Calculations on an O atom (neighbours Zn at 1.99 Å (which has 4 O), In at 2.03 Å (5 O), In at 2.08 Å (5 O)) in amorphous InGaZnO4 of low density (4.75 g/cm³) (defect-free, quenched sample 7, 1 eV broadening, energy scale calibrated to ZnO's measured peak) with r2SCAN with a full core hole (remark: such values missed their lab check; a learned potential made the glass) yield an oxygen K-edge XAS onset (0.25 Mb cross-section threshold) of 531.14 eV, an O K-edge absorption centroid position in the 528–548 eV window of 538.18 eV, a photon energy of the 1st of 4 absorption maxima at the oxygen K edge of 533.3 eV, an O K-edge NEXAFS peak energy (2nd peak out of 4) of 535.2 eV, an energy of the 3rd of 4 peaks in the O K-edge XAS spectrum of 538.7 eV and a 4th peak energy in O K-XANES (of 4 peaks) of 544.4 eV. With r2SCAN with a full core hole, we obtain for an O atom (neighbours Ga at 1.90 Å (which has 4 O), Zn at 1.99 Å (4 O), Zn at 2.15 Å (5 O), Zn at 2.21 Å (4 O); 2.55 Å from the defect) at an O vacancy (charge 0; the missing O was bonded to 2 Ga and 1 Zn; nearest metals Zn at 1.5 Å, Ga at 1.6 Å, Ga at 2.5 Å, Zn at 3.0 Å and Ga at 3.3 Å) in amorphous gallium zinc oxide with an atomic Ga:Zn ratio of 1:1 (1 eV line broadening, absolute energy scale set by the measured peak of ZnO) (remark: such values missed their lab check; a learned potential made the glass) an oxygen K-edge XAS onset (0.25 Mb cross-section threshold) of 531.87 eV, an O K-edge absorption centroid position in the 528–548 eV window of 538.35 eV, a photon energy of the 1st of 4 absorption maxima at the oxygen K edge of 533.1 eV, an O K-edge NEXAFS peak energy (2nd peak out of 4) of 535.2 eV, an energy of the 3rd of 4 peaks in the O K-edge XAS spectrum of 539.5 eV and a 4th peak energy in O K-XANES (of 4 peaks) of 544.3 eV. With r2SCAN with half a core hole, we obtain for an O atom (neighbours Zn at 1.97 Å (which has 4 O), In at 2.06 Å (4 O), Zn at 2.13 Å (4 O), In at 2.28 Å (6 O)) in amorphous indium zinc oxide with an atomic In:Zn ratio of 1:2 (non-defective cell, melt-quench realization 5, spectrum broadened by 1 eV, photon energies calibrated using the experimental ZnO peak) (remark: such values missed their lab check; a learned potential made the glass) an oxygen K-edge XAS onset (0.25 Mb cross-section threshold) of 531.04 eV, an O K-edge absorption centroid position in the 528–548 eV window of 538.17 eV, a photon energy of the 1st of 3 absorption maxima at the oxygen K edge of 533.7 eV, an O K-edge NEXAFS peak energy (2nd peak out of 3) of 536.6 eV and an energy of the 3rd of 3 peaks in the O K-edge XAS spectrum of 540.7 eV. With LAK with a full core hole on r2SCAN geometries, we obtain for an O atom (neighbours Zn at 1.84 Å (which has 3 O), Zn at 1.96 Å (4 O), Zn at 1.99 Å (3 O), Zn at 2.03 Å (4 O); 1.88 Å from the defect) at an O vacancy (charge 0; the missing O was bonded to 1 In and 4 Zn; nearest metals Zn at 1.7 Å, Zn at 1.7 Å, In at 2.3 Å, Zn at 2.3 Å and Zn at 2.4 Å) in amorphous In-Zn oxide (In:Zn = 1:5) (1 eV broadening, energy scale calibrated to ZnO's measured peak) (remark: such values missed their lab check; a learned potential made the glass; it may ionize in a larger cell) an oxygen K-edge XAS onset (0.25 Mb cross-section threshold) of 531.16 eV, an O K-edge absorption centroid position in the 528–548 eV window of 538.84 eV, a photon energy of the 1st of 2 absorption maxima at the oxygen K edge of 532.2 eV and an O K-edge NEXAFS peak energy (2nd peak out of 2) of 537.3 eV.